* LiAgRhF6 (P-31c): r2SCAN meta-GGA Ag 4d orbital occupancy per atom 9.6, occupied Ag 4d band center relative to the Fermi level -1.70 eV, Rh 4d orbital occupancy per atom 6.8, occupied Rh 4d band center relative to the Fermi level -2.85 eV, F 2p orbital occupancy per atom 5.6, occupied F 2p band center relative to the Fermi level -4.39 eV
* C10H16Cl2N2O4 (P21/c): r2SCAN+rVV10 N 2p orbital occupancy per atom 3.2, centre of gravity of the occupied N 2p states with respect to the top of the valence band -7.34 eV, Cl 3p orbital occupancy per atom 5.1, centre of gravity of the occupied Cl 3p states with respect to the top of the valence band -3.65 eV
* Y2Pt4InGe3 (P-4m2): r2SCAN meta-GGA In 5p orbital occupancy per atom 2.2, occupied In 5p band center relative to the Fermi level -4.05 eV, Ge 4s orbital occupancy per atom 1.4, occupied Ge 4s band center relative to the Fermi level -9.53 eV, Ge 4p orbital occupancy per atom 2.9, occupied Ge 4p band center relative to the Fermi level -4.09 eV
* AgMnIrCl6 (P-31c): r2SCAN+U Ag 4d orbital occupancy per atom 9.9, centre of gravity of the occupied Ag 4d states with respect to the top of the valence band -2.20 eV, Mn 3d orbital occupancy per atom 5.2, centre of gravity of the occupied Mn 3d states with respect to the top of the valence band -3.37 eV, Ir 5d orbital occupancy per atom 7.4, centre of gravity of the occupied Ir 5d states with respect to the top of the valence band -2.26 eV
* TiPd3Zn (C2/m): r2SCAN meta-GGA Ti 3d orbital occupancy per atom 2.8, occupied Ti 3d band center relative to the Fermi level -2.37 eV, Pd 4d orbital occupancy per atom 9.3, occupied Pd 4d band center relative to the Fermi level -3.44 eV, Zn 3d orbital occupancy per atom 10, occupied Zn 3d band center relative to the Fermi level -7.47 eV
* ZrTi4Ni (P4/mmm): r2SCAN meta-GGA Zr 4d orbital occupancy per atom 3.3, occupied Zr 4d band center relative to the Fermi level -1.43 eV, Ti 3d orbital occupancy per atom 2.9, occupied Ti 3d band center relative to the Fermi level -1.41 eV, Ni 3d orbital occupancy per atom 8.8, occupied Ni 3d band center relative to the Fermi level -2.53 eV
* Tl2PbMnO6 (R3): r2SCAN meta-GGA Tl 6s orbital occupancy per atom 0.8, centre of gravity of the occupied Tl 6s states with respect to the top of the valence band -6.02 eV, Tl 6p orbital occupancy per atom 0.7, centre of gravity of the occupied Tl 6p states with respect to the top of the valence band -3.93 eV, Pb 6s orbital occupancy per atom 1.7, centre of gravity of the occupied Pb 6s states with respect to the top of the valence band -5.83 eV
* LaNiC2 (Cc): r2SCAN meta-GGA La 5d orbital occupancy per atom 2.0, occupied La 5d band center relative to the Fermi level -3.70 eV, La 4f orbital occupancy per atom 0.2, occupied La 4f band center relative to the Fermi level -2.99 eV, Ni 3d orbital occupancy per atom 8.7, occupied Ni 3d band center relative to the Fermi level -2.76 eV
* Ti2Ni3Si (P6_3/mmc): r2SCAN meta-GGA Ti 3d orbital occupancy per atom 2.9, occupied Ti 3d band center relative to the Fermi level -1.99 eV, Ni 3d orbital occupancy per atom 8.8, occupied Ni 3d band center relative to the Fermi level -2.60 eV, Si 3p orbital occupancy per atom 3.3, occupied Si 3p band center relative to the Fermi level -4.29 eV
* Cs6PaO6 (R-3): r2SCAN+rVV10 Cs 5p orbital occupancy per atom 5.9, occupied Cs 5p band center relative to the Fermi level -8.09 eV, Pa 6d orbital occupancy per atom 1.8, occupied Pa 6d band center relative to the Fermi level -2.10 eV, Pa 5f orbital occupancy per atom 1.6, occupied Pa 5f band center relative to the Fermi level -1.13 eV
* Ni2B (P-1): r2SCAN meta-GGA Ni 3d orbital occupancy per atom 8.8, occupied Ni 3d band center relative to the Fermi level -2.21 eV, B 2p orbital occupancy per atom 2.8, occupied B 2p band center relative to the Fermi level -5.10 eV
* Ce3NS3 (Pnma): r2SCAN meta-GGA Ce 5d orbital occupancy per atom 1.4, occupied Ce 5d band center relative to the Fermi level -3.73 eV, Ce 4f orbital occupancy per atom 1.2, occupied Ce 4f band center relative to the Fermi level -0.54 eV, N 2p orbital occupancy per atom 3.8, occupied N 2p band center relative to the Fermi level -2.79 eV